W2GaC (tungsten gallium carbide) [P63/mmc], under 6 GPa | MACE-MPA-0 (machine-learned potential) | cell volume per atom 13 Å³/atom
GaTlMg2Li2O6 [C2], (001) biaxial strain, ε = -0.75% | r²SCAN | E(ε) − E(0) 1.077 meV per atom | half-trace of the in-plane stress tensor (compression negative) -2.351 GPa